With r2SCAN+rVV10, we obtain for the (10-10) surface plane of Ir3Pt7Ge2 (#156) an E_surf of 1.92 J/m^2.